In3GaTe2SeS (Cm), +2.25% shear strain between [001] and [010]; rVV10; lowest optical phonon at the zone centre (negative if imaginary): 35.91 cm⁻¹